Simulation summary

According to HSE06 on r2SCAN geometries, an O atom (bonded to 1 In and 3 Zn; 2.69 Å from the defect) at an O vacancy holding one H (charge -1; as H on metal; the missing O was bonded to 2 In and 2 Zn; nearest metals Zn at 2.1 Å, In at 2.2 Å, In at 2.3 Å, Zn at 2.8 Å and Zn at 3.0 Å) in non-crystalline In-Zn oxide of metal composition In:Zn = 1:3 (remark: such values missed their lab check; a learned potential made the glass; it may ionize in a larger cell; metals trap two of the electrons, and in HSE06 such forms are almost never as stable as charge +1) has a ¹⁷O C_Q of -1.49 MHz.
At the r2SCAN on HSE06 geometries level, C on O's site next to Si on Hf's site in HfO2 in Pca21 (charge -1, spin 1/2, on the O site with 4 Hf at a mean 2.18 Å, about C1 symmetry, nucleus: Hf with 6 O at 2.04 to 2.25 Å and 1 C at 2.32 Å, 2.32 Å from the atom with the most spin) (remark: this charge is never the stable one; the electron may be partly the host's own) shows an atomic spin population (Voronoi partitioning) of 0.044 electrons.
According to r²SCAN, Cr at the Al position in wurtzite aluminium nitride (net spin 1 μB at charge +2 and 2 μB at charge +1) (remark: such values missed their lab check) has a Franck–Condon relaxation energy in charge state +2 after a vertical transition from charge state +1 of 0.61 eV, a HR factor, q = +2, starting at the q = +1 geometry of 6.8, an effective phonon energy ħΩ in charge state +2, along the +2/+1 configuration coordinate of 81 meV, a Franck–Condon relaxation energy in charge state +1 after a vertical transition from charge state +2 of 0.66 eV, a HR factor, q = +1, starting at the q = +2 geometry of 7.4 and an effective phonon energy ħΩ in charge state +1, along the +2/+1 configuration coordinate of 82 meV.
At the r2SCAN+rVV10 level, initially clean HfN(100) after adsorption of 14.7 F atoms per nm² (0.81 nm² cell) (remark: a rebuilt layer, which a real surface needn't reach; from a provisional projection; r2SCAN+rVV10's magnetism here may be an artefact) shows a mean ICOHP per F–Hf bond, added F with 2 Hf neighbours of -4.21 eV and an average covalent bond order ICOBI between F and Hf for newly added F bonded to 2 Hf of 0.44.
At the optB88-vdW//rev-vdW-DF2 level, CHCHO(a) → C₂H₂(a) + O(a) on the Ir(100) facet (remark: not checked against measurements) shows a Δ_rE for separately adsorbed species of -0.41 eV.
According to PBEsol, the band of the antisymmetric deformation of CH3 bonded to C (4 modes per cell) at the reacting site after the step O-AlMe(OiPr)* + H2O → O-Al(OH)(OiPr)* + CH4 (earlier: AlMe2(OiPr) monomer binds at O-H and loses Me as CH4) on amorphous InGaZnO₄ with 6.9 OH/nm² (1.2 nm² cell) (remark: not checked against measurements; one small patch, and a learned potential made the glass; the product may have lower forms; rough, from few k-points) has an IR intensity per cell summed over both in-plane directions of 5.9 km/mol.
At the r2SCAN with HSE06 band edges level, S at the P position in cubic GaAl₃P₄ in P-43m (an ordered alloy, in the growth that favours it most, with chemical potentials relative to the elements of -1.78 eV for S and -1.05 eV for P) (remark: not checked against measurements) shows a defect formation energy at the valence band maximum (q = +1) of -1.02 eV and an E_form (E_F at midgap) of 0.14 eV.
According to HSE06, O on the N site in orthorhombic disilicon dinitride oxide in Cmc2₁ (net spin 0 μB at charge +1 and 1 μB at charge 0) (remark: one charge is never the lowest (negative U); such energies were too low in their lab check) has a vertical optical ionization energy, electron to the conduction band, initial charge state 0 of 4.93 eV and an E_em for hole capture at q = 0 (vertical, if radiative) of 1.66 eV.
According to HSE06, a Mg–Zn defect pair (Mg(Al)–Zn(Al)) in alpha-aluminium oxide in R-3c (in its lowest form at each charge) (remark: the supercell may bias an open shell's anisotropy; not checked against measurements) has a ΔE^f (q = 0, hydrostatic, ΔV/V_0 = -1.5%) of 217 meV, a ΔE^f (q = 0, hydrostatic, ΔV/V_0 = +1.5%) of -219 meV, an E_form(ε_biax = -2%) − E_form(ε_biax = 0), (001) plane, q = 0 of 418 meV, an E_form(ε_biax = +2%) − E_form(ε_biax = 0), (001) plane, q = 0 of -484 meV, a ΔE_form (-1% strain, uniaxial stress ∥ [100], q = 0, most stable orientation) of 48 meV and a ΔE_form (+1% strain, uniaxial stress ∥ [100], q = 0, most stable orientation) of -100 meV.
According to r²SCAN, an O atom (bonded to 2 In, 1 Ga and 1 Zn; 3.93 Å from the defect) at interstitial H (charge +1; as a hydroxyl; nearest metals In at 2.6 Å, In at 2.6 Å, Zn at 2.7 Å, In at 2.8 Å and In at 3.3 Å) in amorphous mixed oxide of indium, gallium and zinc in the atomic proportions 10:1:1 (remark: not checked against measurements; a learned potential made the glass; without the cell's charged background, about 0.2 eV higher per unit of positive charge; with the core hole its sign may differ) has an O 1s binding energy shift in the initial-state approximation, relative to the O mean in the pristine film of -0.21 eV and an initial-state ΔBE(O 1s) vs. the same atom without the defect of 0.06 eV.
At the LAK on r2SCAN geometries level, an O atom (bonded to 2 In and 1 Zn; 2.71 Å from the defect) at an O vacancy holding one H (charge -1; as H on metal; the missing O was bonded to 2 In and 2 Zn; nearest metals Zn at 1.9 Å, In at 2.2 Å, In at 2.3 Å, Zn at 2.3 Å and Zn at 3.0 Å) in amorphous mixed oxide of indium, gallium and zinc in the atomic proportions 3:1:1 (remark: such values missed their lab check; a learned potential made the glass; it may ionize in a larger cell; metals trap two of the electrons, and in HSE06 such forms are almost never as stable as charge +1) shows a ¹⁷O C_Q of -2.74 MHz.
According to rev-vdW-DF2, the reaction TiCpNCl3* → TiCpCl3* + N* on N/Ti-terminated TiN(100) (remark: this method missed its lab check; no saddle was found on the path) has a ΔE_max of the proposed path vs. adsorbed reactant of 2.76 eV.
At the HSE06 on r2SCAN geometries level, I-substituted cubic ZnS (F-43m) ([I] = 8.0×10²⁰ cm⁻³, 3.12% of S sites) (periodic array of neutral dopants, at the undoped r2SCAN lattice, no spin-orbit coupling) (remark: not checked against measurements; the sampled k-points may miss some valleys) shows an E_F − E_C (undoped host with the same number of electrons in jellium) of 1.058 eV.
According to LAK on r2SCAN geometries, a Zn atom (bonded to 4 O; 3.48 Å from the defect) at an O vacancy with one H 2.9 Å away (charge -1; as H on metal; the missing O was bonded to 2 Ga and 1 Zn; the metals nearest to the vacant site are In at 2.1 Å, In at 2.1 Å, Zn at 2.2 Å, Zn at 3.3 Å and Ga at 3.4 Å) in amorphous mixed oxide of indium, gallium and zinc in the atomic proportions 2:1:2 (remark: such values missed their lab check; a learned potential made the glass; it may ionize in a larger cell; metals trap two of the electrons, and in HSE06 such forms are almost never as stable as charge +1; includes a lasting rearrangement of the glass) has a ⁶⁷Zn NQCC (C_Q) of 21.2 MHz.
According to HISS, an O vacancy with added S near the interface of amorphous SiO2 on monolayer MoS2 (1.8 Å into the amorphous SiO2 from interface 1) (remark: one site in one model; shallow levels aren't counted) has a charge state of lowest formation energy for E_F from E_v to E_c of monolayer MoS₂ of 0.00 e.
According to PBEsol, the solute Ag on the (111) surface of Al in Fm-3m (unreconstructed, with the B step (close-packed, with a triangular microfacet), on the vicinal (332) surface with terraces 13.1 Å wide, one Ag per 8.5 Å of step, with Ag as an adatom on the terrace, in an hcp hollow) has a perpendicular distance d_⊥ above the bulk-terminated terrace of 1.88 angstrom and a closest Ag-Al contact of 2.55 angstrom.
At the r2SCAN+rVV10 level, ZnO in the flat-layer P6_3/mmc-type hexagonal structure (planarity imposed), 4.17% of cation sites occupied by Mn (stress-free, one quasi-random Zn46Mn2O48 cell) (remark: not checked against measurements) shows an a of 3.419 angstrom and a c lattice parameter of 4.447 angstrom.
At the HSE06 level, amorphous indium yttrium oxide (In:Y = 5:1 in atomic ratio) with interstitial hydrogen (remark: a learned potential made the glass; not checked against measurements; only 4 of 12 sites gave a value; a larger cell would probably lower r2SCAN's barrier at some sites) shows a σ of the lowest single-hop energy barrier over sites, metal-bound H → hydroxyl, charge -1 of 0.43 eV.
At the RPBE on rescaled r2SCAN geometries level, the pair of substitutional As on the Si site and off-centre substitutional C on the Ni site in orthorhombic nickel monosilicide in Pnma (MnP type structure, 96-site supercell, 3.41 Å apart, on lattice sites 3.93 Å apart, sharing 1 host neighbour, C beside 4 Si and 1 Ni) (remark: not checked against measurements; may include binding to the vacancy beside C; the interaction reaches far, so further shells and periodic images may matter) shows an E_b (positive if bound) of 0.107 eV.
At the PBEsol level, the band of the bend of CH bonded to two C and Ru (the 5th highest in wavenumber of 6 such; 2 modes per cell) at the reacting site after the step O-H* + RuCpEt(CO)2 → O-Ru(C5H5)(CO)2* + C2H6 on α-cristobalite SiO₂(101) surface with 4.9 single silanol groups per nm² (1.6 nm² cell) (remark: such values missed their lab check in r2SCAN+rVV10; the product may have lower forms) shows an intensity-weighted band centre (harmonic) of 921 cm^-1.
At the rev-vdW-DF2 level, an antiparallel bilayer of H-WTe2 on ZrS2 in AbC BaB stacking (sites lettered from the bottom, anions in capitals, strained to a common lattice) (remark: not checked against measurements; rough, as the gap is nearly or fully closed; a negative gap means that bands overlap) shows a calculated VBM–CBM gap of -0.16 eV.
According to r2SCAN+rVV10, a capacitor at V = 0 (film: wurtzite Al₀.₇₅Y₀.₂₅N (0001), both electrodes: HfN (111) with N termination) (8 cation planes thick, ordered alloy with zigzag chains of the rarer cation, rock-salt HfN strained to fit the film, abrupt single-domain model, planes counted from the interface that the polarization points away from) (remark: not checked against measurements; an electrode reconstructed) has a layer-resolved out-of-plane cation–anion polar shift (cation layer 7) of 0.54 angstrom and a layer-resolved out-of-plane cation–anion polar shift (cation layer 8) of 0.56 angstrom.
At the PBEsol ΔSCF on r2SCAN+rVV10 geometries level, a surface W atom (bonded to 10 W, and to W of the adsorbate; level with the adsorbate-free surface's top heavy atom; one of 2 alike) beside reacted WOCl4 (split into ClOW (on W) and 3 × Cl (on W)) on pristine tungsten (110) substrate (coverage 0.88 per nm²) (remark: its lab check passed, but had no case like this; other products may be lower) shows a W 4f7/2 BE (vs. E_F, one-point calibration to experiment) of 31.03 eV and a ΔE_B(W 4f7/2) relative to the substrate line of -0.36 eV.
According to r²SCAN, Cl diffusion in fcc Rh (bulk) (remark: this method missed its lab check) has an energy barrier for migration of the pair formed by Cl on a Rh site and a Rh vacancy of 2.29 eV and a migration barrier of the Cl interstitial or interstitialcy of 1.36 eV.
At the rev-vdW-DF2 level, hydrogen atom adsorbed on Co/Si-terminated CoSi (100) at a CH₃ precoverage of 6.8 per nm² (1.17 nm² cell) shows a net QTAIM charge on the adsorbate of -0.26 e, a work-function difference between the surface with and without the adsorbate of 0.00 eV and a wavenumber of the stiffest harmonic adsorbate mode of 1379 cm^-1.
According to rev-vdW-DF2, an adlayer of atomic Cl on Al/Cu-terminated θ-CuAl2(101) (1.41 nm² cell) (remark: not checked against measurements; the surface itself rearranges; at best metastable in rev-vdW-DF2; may be far too high, as forms that rebuild the surface were set aside) has a mean formation energy per adsorbate at 11.4 per nm², against Cl₂(g) of -1.92 eV.
At the PBEsol ΔSCF on HSE06 geometries level, an O atom (bonded to 3 Al at 1.71 to 1.84 Å; 2.3 Å from the defect's centre; 2.8 Å into the amorphous Al2O3 from the interface) at an O vacancy (charge +2; 2.6 Å into the amorphous Al2O3 from the interface) in a stack of amorphous Al₂O₃/amorphous SiO₂ heterostructure (remark: atoms' shifts narrowly missed their lab check; one small model of the interface; not converged with the cell's size) shows an O 1s BE shift (reference: mean peak position inside the amorphous Al₂O₃, defect absent) of 2.66 eV and an initial-state (IS) core-level shift ΔE_IS of O 1s, with the mean binding energy inside the defect-free amorphous Al₂O₃ taken as zero of 2.74 eV.
According to r2SCAN on HSE06 geometries, Bi at the Sn position in rutile tin(IV) oxide (charge 0, spin 1/2, about D2h symmetry, nucleus: Sn with 6 O at 2.05 to 2.08 Å, 3.25 Å from the atom with the most spin, mean of 2 alike) (remark: the isotropic part lacks core polarization) has a Fermi contact term of the ¹¹⁹Sn hyperfine interaction of -211 MHz and an axial component b of the tin-119 hyperfine tensor (A∥ = A_iso + 2b) of 0.65 MHz.
According to PBE0-D3(BJ)/SMD//B3LYP-D4, F⁻-mediated splitting of GeH₂F-SiH₃ (SiGe model cluster) at its Ge–Si bond under aqueous conditions (3 further explicit waters, etchant at 1 mol/L, an alternative to the lowest path found, associative path) (remark: this method missed its lab check; rough, as a constrained structure stands in for a saddle; ωB97M-V's barriers for Ge and SiGe are far above those from measured etch rates) has a ΔG‡ at 25 °C (maximum rise in G from the reactants or any prior minimum) of 149.4 kJ/mol.
At the r²SCAN level, Ag segregant at the coincidence interface between Ir(111) and β-Si₃N₄(0001) (most stable site, one solute atom per 1.60 nm², matched at 25:3 surface cells, rotated by 30°, Si3N4 strained by 3.2% and 3.2%) (remark: an idealized interface, with no sites tried inside the Si3N4) shows a d_min(Ag-Ir) at the Ag solute of 2.66 angstrom, a d_min(Ag-N) at the Ag solute of 2.86 angstrom, a d_min(Ag-Si) at the Ag solute of 3.24 angstrom, a Bader charge of solute Ag of 0.27 e and a Voronoi volume of the Ag solute of 16.9 Å^3.
According to PBEsol, B on As's site in zinc-blende AlAs in F-43m (neutral, 2 unpaired electrons) (remark: its small supercell probably lowers the symmetry; rough, as its electronic state depends on the k-points; sensitive to a small gap between the defect's levels) has a stretching force constant between boron and each of its 3 nearest aluminum atoms of 6.2 eV/Å² and a k_stretch(B–Al) for the 4th nearest Al of 6.4 eV/Å².
According to r²SCAN, Cu migration along the Ti-terminated Rh(111)/TiN(111) coincidence interface (matched at 16:13 surface cells, rotated by 13.9°, TiN strained by -0.4% and -0.4%) (remark: this method missed its lab check; an idealized interface; metastable, as the host can rebuild around the defect) has a migration energy of the substitutional copper–rhodium vacancy complex along [-101] of 1.86 eV and a migration energy of the substitutional copper–rhodium vacancy complex along [1-21] of 1.86 eV.